Simulation summary

| compound | case | theory | remark | A_iso(¹⁷⁷Hf) [MHz] | ¹⁷⁷Hf anisotropic hyperfine parameter b (A∥ = a + 2b) [MHz] |
|---|---|---|---|---|---|
| ferroelectric orthorhombic HfO2 | oxygen–silicon complex (O(i)–Si(Hf)), charge -1, spin 1/2, about C1 symmetry, nucleus: Hf with 8 O at 2.08 to 2.36 Å, 2.13 Å from the atom with the most spin | PBEsol on HSE06 geometries | this charge is never the stable one; the electron may be partly the host's own; the isotropic part lacks core polarization | -15.3 | -0.50 |